At the DFT-PBEsol level, HfZr3CN3 [P4/mmm] shows a mean atomic volume of 11.9 Å^3/atom.